NbIr (P4/mmm), Sb substituting for Ir, 1 in 16 by PBEsol => density of electronic states g(E) within roughly 0.4 eV on either side of the Fermi level 0.743 states/eV per atom
hexagonal Ti6PtSn2 (No. 189) by PBEsol => density of electronic states g(E) within roughly 0.4 eV on either side of the Fermi level 1.051 states/eV per atom
tetragonal In2CuGa (No. 123) by r²SCAN => density of electronic states g(E) within roughly 0.4 eV on either side of the Fermi level 0.390 states/eV per atom
cubic CrFe2Al (No. 216) by optPBE-vdW (remark: doubtful) => density of electronic states g(E) within roughly 0.4 eV on either side of the Fermi level 0.953 states/eV per atom, spin polarization around the Fermi energy -15.44 %, largest local magnetic moment (spin contribution) 2.281 μ_B
tetragonal In6AsSb5 (No. 99), Pb atom occupying an In lattice site (next to 2 In and 8 Sb), on 1 of 12 sublattice sites by LDA => density of electronic states g(E) within roughly 0.4 eV on either side of the Fermi level 0.400 states/eV per atom
tetragonal Ti9ZnIn2 (No. 123) by r²SCAN => density of electronic states g(E) within roughly 0.4 eV on either side of the Fermi level 1.191 states/eV per atom
cubic ScHfIrRh (No. 216), neutral Ir antisite on the Hf site, periodic cell with 32 atoms by r²SCAN => density of electronic states g(E) within roughly 0.4 eV on either side of the Fermi level 0.558 states/eV per atom
tetragonal Ti12CuNi3 (No. 139) by SG4 => density of electronic states g(E) within roughly 0.4 eV on either side of the Fermi level 1.200 states/eV per atom
hexagonal ScCu2Ga3 (No. 191) by HSE06 => density of electronic states g(E) within roughly 0.4 eV on either side of the Fermi level 0.248 states/eV per atom
monoclinic Co3NiP4 (No. 6), neutral Ni vacancy defect, periodic cell with 32 atoms by PBEsol => density of electronic states g(E) within roughly 0.4 eV on either side of the Fermi level 0.504 states/eV per atom
orthorhombic AuAg14Zn (No. 38), neutral interstitial H, periodic cell with 32 atoms by vdW-DF2 => density of electronic states g(E) within roughly 0.4 eV on either side of the Fermi level 0.250 states/eV per atom
gamma-Ti3O5 (No. 15), Ge atom occupying an O lattice site (site 1 of 3), on 1 of 20 sublattice sites by MVS (remark: doubtful: the average over energy may be far from the value at the Fermi level itself, and can even change the other way) => density of electronic states g(E) within roughly 0.4 eV on either side of the Fermi level 0.622 states/eV per atom
tetragonal IrPd2Zn5 (No. 139), neutral Ir vacancy defect, periodic cell with 32 atoms by r²SCAN => density of electronic states g(E) within roughly 0.4 eV on either side of the Fermi level 0.293 states/eV per atom
tetragonal TaRhCo2 (No. 123) by PBEsol => density of electronic states g(E) within roughly 0.4 eV on either side of the Fermi level 0.952 states/eV per atom
antiperovskite La3InN (No. 221) by LDA => density of electronic states g(E) within roughly 0.4 eV on either side of the Fermi level 0.529 states/eV per atom
Sn6AsTe3S2 (C2/m) by TM => density of electronic states g(E) within roughly 0.4 eV on either side of the Fermi level 0.323 states/eV per atom
monoclinic Hf3Ni2SiGe3 (No. 8) by r²SCAN => density of electronic states g(E) within roughly 0.4 eV on either side of the Fermi level 0.365 states/eV per atom, energy of mixing ΔE_mix (reference states: Hf3Ni2Si4 and Hf3Ni2Ge4, both in space group C2/m) 4.072 meV per atom
La3Pt2Si4 (C2/m) by AM05 => density of electronic states g(E) within roughly 0.4 eV on either side of the Fermi level 0.612 states/eV per atom
monoclinic Ca4MgSn3 (No. 15), neutral Mg vacancy defect, periodic cell with 32 atoms by r²SCAN => density of electronic states g(E) within roughly 0.4 eV on either side of the Fermi level 0.679 states/eV per atom
monoclinic TiMo3S7Se (No. 6), neutral S antisite on the Mo site (next to 5 S and 1 Se), periodic cell with 24 atoms by r2SCAN+D3(BJ) => density of electronic states g(E) within roughly 0.4 eV on either side of the Fermi level 0.389 states/eV per atom
Ta3WMo8 (P1), V substituting for Mo (site 1 of 8), 1 in 16 by rev-vdW-DF2 => density of electronic states g(E) within roughly 0.4 eV on either side of the Fermi level 0.524 states/eV per atom
orthorhombic Mn2FePd3Ni6 (No. 38), neutral Mn vacancy defect (next to 7 Ni and 5 Pd), periodic cell with 24 atoms by r²SCAN => density of electronic states g(E) within roughly 0.4 eV on either side of the Fermi level 0.657 states/eV per atom, spin polarization around the Fermi energy -55.24 %, net spin magnetic moment per cell 28.03 μ_B, largest local magnetic moment (spin contribution) 3.871 μ_B
FeCoSn4 (I422), neutral Co vacancy, 24-atom cell by PBEsol => density of electronic states g(E) within roughly 0.4 eV on either side of the Fermi level 0.724 states/eV per atom, spin polarization around the Fermi energy -22.82 %, net spin magnetic moment per cell 3.262 μ_B, largest local magnetic moment (spin contribution) 1.408 μ_B
ζ-Fe2N-type W2C, P atom occupying a C lattice site, 12.5% P-doped by PBEsol => density of electronic states g(E) within roughly 0.4 eV on either side of the Fermi level 0.512 states/eV per atom
rock-salt InP, Zr atom occupying an In lattice site, on 1 of 16 sublattice sites by r²SCAN => density of electronic states g(E) within roughly 0.4 eV on either side of the Fermi level 0.402 states/eV per atom
tetragonal Ni2CuAl (No. 119), Co atom occupying a Ni lattice site (site 1 of 2), on 1 of 16 sublattice sites by r²SCAN => density of electronic states g(E) within roughly 0.4 eV on either side of the Fermi level 0.651 states/eV per atom, spin polarization around the Fermi energy -12.79 %, net spin magnetic moment per cell 2.62 μ_B, largest local magnetic moment (spin contribution) 1.657 μ_B
cubic Hf4BC3 (No. 221) by rev-vdW-DF2 => density of electronic states g(E) within roughly 0.4 eV on either side of the Fermi level 0.259 states/eV per atom
full-Heusler MnCo2Al, Ni atom occupying a Co lattice site, 12.5% Ni-doped by r²SCAN => density of electronic states g(E) within roughly 0.4 eV on either side of the Fermi level 0.495 states/eV per atom, spin polarization around the Fermi energy 42.37 %, net spin magnetic moment per cell 17.15 μ_B, largest local magnetic moment (spin contribution) 2.883 μ_B
cubic CrCo7 (No. 225), Mo atom occupying a Cr lattice site, on 1 of 4 sublattice sites by PBEsol (remark: doubtful) => density of electronic states g(E) within roughly 0.4 eV on either side of the Fermi level 1.308 states/eV per atom, spin polarization around the Fermi energy -35.01 %, net spin magnetic moment per cell 29.69 μ_B, largest local magnetic moment (spin contribution) 1.700 μ_B
RuPtO4 (P21/c) by LDA => density of electronic states g(E) within roughly 0.4 eV on either side of the Fermi level 0.497 states/eV per atom
hexagonal Zr3AlN2 (No. 194), Nb atom occupying a Zr lattice site (6-fold site), on 1 of 24 sublattice sites by HSE06 => density of electronic states g(E) within roughly 0.4 eV on either side of the Fermi level 0.323 states/eV per atom
Ta2Si (I4/mcm), Zn substituting for Si, 1 in 8 by PBEsol => density of electronic states g(E) within roughly 0.4 eV on either side of the Fermi level 0.589 states/eV per atom